DFT results

Formula	Space group	Functional	Modulus of rigidity (G) [GPa]	Modulus of elasticity in tension [GPa]
Ti11B10	No. 65	r2SCAN	181	419
ZnIn2GeN4	No. 82	r2SCAN+rVV10	73	191
Sr4AcAsSe4	P4/nmm	r2SCAN+rVV10	33	81
LiIrO2	No. 166	r2SCAN	38	104
LaCu3Fe4O12	No. 204	r2SCAN+U	103	264
Al2WO6	P42/mnm	r2SCAN+U	146	364
Ca3Mg2Se5	No. 82	r2SCAN+rVV10	39	95
K2Th2O5	No. 12	PBEsol	25	65